Computed values

Crystal, Space group, Case, Method, Remark, Result
O vacancy with 2 N in place of 2 O beside it near the interface of amorphous SiO2 on amorphous InGaZnO4, -, distance from interface 1 into the amorphous InGaZnO4: 2.2 Å, r2SCAN meta-GGA, one site in one model; shallow levels aren't counted, stable charge with the Fermi level at the VBM of amorphous InGaZnO4 2 e; stable charge with the Fermi level at the CBM of amorphous InGaZnO4 0.00 e
"Si-O bond breaking by acid hydrolysis (H3O⁺, aqueous) in the SiF3-OSiH3 cluster model of SiO2", -, "associative pathway, 2 additional explicit waters, etchant concentration 1 mol/L", ωB97M-V/SMD//B3LYP-D4, "this method missed its lab check; probably too high, as the hydronium must stay beside the bond", "Gibbs energy barrier at 25 °C (largest rise from the reactants or any minimum reached first) 68.2 kJ/mol; log10 of the Eyring rate per bond in s⁻¹ (25 °C, 1 mol/L of etchant) 0.9; log10 of the second-order Eyring rate constant per bond in L mol⁻¹ s⁻¹ (25 °C, dilute limit) 0.9"
"diamond(100)-(2×1):H, one H on each dimer atom", -, "etch step (*C)2(*CH)CH + Br(g) → (*C)2(*CH)C• + HBr(g) (Br• taking H), 1.01 nm² surface cell", HSE06-D3(BJ)//r²SCAN+rVV10, "not checked against measurements; the gas has taken charge in one state, which semilocal DFT tends to put too low; without the halogen atom's spin-orbit coupling", adsorption energy before reaction (negative if bound) -0.54 eV
clean Mo(110), -, "band of the up-and-down vibration of H bonded to three Mo (mixed with the in-plane vibration of H bonded to three Mo; the higher in wavenumber of 2 such; one mode per cell) at the reacting site after the step SiH3* → SiH2* + H* (earlier: SiH4 dissociates at its bond to H), cell area 1.1 nm²", GGA-PBEsol, not checked against measurements; the product may have lower forms, "infrared intensity (per cell, field normal to the surface) 0.2 km/mol"
interstitial hydrogen just below the aluminum-terminated (100) surface of NiAl, -, "H: 1.5 at./nm², strongest-binding site ≤ 2.15 Å deep", rev-vdW-DF2, this method missed its lab check on pure metals, energy relative to H on the surface 1.28 eV
clean Ir(111), -, "C atom (bonded to O and Co, and to Ir of the surface; one of 3 alike) of intact adsorbed Co(CO)3(NO), adsorbed at a surface density of 0.98 × 10¹⁴ per cm²", RPBE ΔSCF on r²SCAN+rVV10 geometries, "not checked against measurements; at best metastable, as a reacted form is lower", "core-level C 1s binding-energy shift (relative to C bonded to O and Co in gaseous Co(CO)3(NO), after adding the adsorbate-free surface's work function) -2.35 eV"
"SrO-terminated tetragonal SrTiO3(001), initially bare, with 0.8 O per nm² each replaced by 2 F", -, "reaction O(surface) + F2(g) → 2 F(surface) + 1/2 O2(g), 1.21 nm² surface cell", r²SCAN+rVV10, not checked against measurements, mean reaction energy (from zero up to this coverage) -5.88 eV
AlAs, F-43m, "Al knock-on, single 24.8 eV recoil event, 4 As nearest neighbours, 144-atom supercell at 0 K, initial velocity ~3° from [100] and 53° from the vector to one of those neighbours, aimed to miss the As atom 4.3 Å ahead by 1.8 Å", r²SCAN molecular dynamics, -, kinetic energy of the struck atom (at 36.62 fs) 6.08 eV; kinetic energy of the struck atom (at 53.39 fs) 0.13 eV; kinetic energy of the struck atom (at 81 fs) 0.34 eV; kinetic energy of the struck atom (at 123.14 fs) 0.66 eV; kinetic energy of the struck atom (at 180.36 fs) 0.60 eV; kinetic energy of the struck atom (at 272.59 fs) 0.43 eV
OH-terminated α-cristobalite SiO2(101) bearing 4.9 single Si–OH groups per square nanometer, -, "C atom (in C5H14OSbSeSi; bonded to 2 H, O and C) of the adsorbed product of the step O-Sb(OEt)2* + Se(SiMe3)2 → O-Sb(OEt)(Se(SiMe3))* + SiMe3(OEt) (earlier: Sb(OEt)3 binds at O-H and loses OEt as EtOH), adsorbed at a surface density of 0.61 × 10¹⁴ per cm²", r²SCAN on r²SCAN+rVV10 geometries, the product may have lower forms, Bader charge of C (ground state) 0.48 e
gas-phase reaction of MoI4 with H2O giving the oxidative-addition product MoH(OH)I4, -, -, ωB97X-D3(BJ), -, Hirshfeld charge on the Mo in the first reactant 0.34 e; O-H distance (reacting bond in the second reactant) 0.96 Å; O-H Mayer bond order (reacting bond in the second reactant) 1.00; Hirshfeld charge on the O in the second reactant -0.33 e
gaseous WCl5(thf), -, name: pentachloro(tetrahydrofuran)tungsten, ωB97X-D3(BJ), -, zero-point energy 3.467 eV
gas-phase dissociative ionization e⁻ + Y(NH2)(NMe2)2 → Y(NH2)(NMe2)⁺ + NMe2 + 2 e⁻, -, -, B2GP-PLYP-D3(BJ)//ωB97X-D3(BJ), not checked against measurements, thermochemical threshold energy at 0 K 8.92 eV